First-principles data

Calculations on Au1 In4 (space group Ccce) with WC yield a density of electronic states g(E) within roughly 0.4 eV on either side of the Fermi level of 0.411 states/eV per atom.
With r2SCAN+rVV10, we obtain for the Ge2 Hf1 Ti1 (010) surface (space group Amm2) (slab thickness = 5.7 Å) a workfunction of 4.16 eV.
With PBE+D3(BJ), we obtain for a sheet of H2CdO2 (space group P-3m1) (4 layers) a cleaving energy of 0.55 J/m².
With GGA-PBEsol, we obtain for the Al5 As3 P2 (100) surface (space group Imm2) (slab thickness = 5.9 Å) an average nearest-neighbor distance ⟨dNN⟩ of 2.384 Å, a slab thickness between the outermost nuclei of 4.476 Å and a shortest interatomic distance of 2.330 Å.
With r²SCAN, we obtain for neutral interstitial oxygen (Oᵢ) in ceria (CeO₂) (space group Fm-3m) (24-atom supercell, Ce-rich conditions) (remark: doubtful: it includes the strain energy of another functional's geometry) a formation enthalpy of 7.34 eV.
With r²SCAN, we obtain for the Br6 Cs2 Se1 (111) surface (space group Fm-3m) (slab thickness = 6.2 Å) an electron affinity of 4.07 eV.
With r²SCAN, we obtain for oxygen on the nitrogen site (O_N) (next to 4 Hf and 2 Ti) in Hf1 N1 Ti1 (space group Cmmm) (1/8 substitution) a density of electronic states g(E) within roughly 0.4 eV on either side of the Fermi level of 0.441 states/eV per atom.
With HSE, we obtain for a sheet of AlGaSeS (remark: doubtful) an electron affinity of 3.60 eV.
With SevenNet-l3i5 (machine-learned potential), we obtain for neutral hydrogen in an interstitial position (Hᵢ) in Ni (space group I4/mmm) (+1.5% biaxial (001) strain, 27-atom supercell, elemental reference states) a formation enthalpy of 0.15 eV.
Calculations on the Al1 Ni1 (001) surface (space group Pmmn) (slab thickness = 20.4 Å) with GGA-PBE yield a surface energy σ of 1.21 J/m².
With WC, we obtain for Pb1 S2 Ta1 (space group P6₃/mmc) (remark: doubtful) a density of electronic states g(E) within roughly 0.4 eV on either side of the Fermi level of 0.332 states/eV per atom.
Calculations on Al4 As3 In1 Sb2 (space group Cm) with PET-MAD-S 1.6 (machine-learned potential) yield a G_Hill of 31.29 GPa, a polycrystalline Young's modulus (Hill) of 79.43 GPa, an ω_max(Γ) of the simulation cell of 349.1 1/cm, an In₅As₃Sb₂–Al₅As₃Sb₂ mixing energy (Cm endmembers as reference) of 10.23 meV/atom, a Poisson's ratio (Voigt–Reuss–Hill average) of 0.269 and an empirical Vickers hardness estimate of 4.725 GPa.
Calculations on the Al4 Os1 Ru1 (100) surface (space group C2/m) (slab thickness = 4.2 Å) with MS2 yield a workfunction of 3.39 eV.
Calculations on the bcc Li (110) surface (slab thickness = 7.3 Å) with r²SCAN yield a surface energy σ of 0.49 J/m².
With GGA-PBE, we obtain for a neutral S-on-Co antisite in CoSbS (space group P213) (24-atom cell, from the pure elements) a formation enthalpy of 2.19 eV.
Calculations on a sheet of 4H-SnS₂ (1-layer-thick film) with PBE+D3 yield an electron affinity of 5.22 eV. In the lab, SnS2 (P-3m1) shows an electron affinity of 4.16 eV (single crystal, 300 K, slight surface contamination, possible band bending, XPS and IPES).
With GGA-PBEsol, we obtain for antimony on the mercury site (Sb_Hg) in Cd2 Hg1 S1 Se2 (space group Imm2) (1/5 substitution) a cell length a of 4.256 Å, a b-axis lattice constant of 4.360 Å, a c of 17.77 Å, a ⟨d⟩ from the doped site to its 4 NNs of 2.728 Å and a per-atom volume change ΔV/V0 of 1.165 %.
With MACE-MPA-0 (machine-learned potential), we obtain for Ge1 O4 Si1 (space group P2₁/c) an atomic volume of 8.9 Å3/atom.
With PBE+D3, we obtain for Al4 As1 P1 S3 (space group P-6m2) (remark: doubtful: the cell and its end members may not have kept one structure) an Al₄P₂S₃–Al₄As₂S₃ mixing energy (P-6m2 endmembers as reference) of 17.61 meV/atom.
With PBE0@PBE, we obtain for the Cd1 S2 Zn1 (11-20) surface (space group P3m1) (slab thickness = 7.9 Å) a calculated bandgap energy of 3.97 eV.
Calculations on a neutral selenium vacancy defect (Vac_Se) (site 2 of 3) in a sheet of As2 Se3 (30-atom supercell) with PBE0@PBE yield a calculated max. energy gap near EF of 1.133 eV and a calculated gap between the highest occupied and lowest unoccupied levels of 1.133 eV.
With PW91, we obtain for the As2 Ir2 La1 (100) surface (space group P4/nmm) (slab thickness = 8.7 Å) a calculated bandgap energy of 0.00 eV.
Calculations on Rb4 S1 Se1 (space group P4/mmm) with optB88-vdW yield a calculated bandgap energy of 1.72 eV.
Calculations on Bi1 O3 Ru1 (space group R3c) with r²SCAN (remark: doubtful) yield a density of electronic states g(E) within roughly 0.4 eV on either side of the Fermi level of 0.554 states/eV per atom.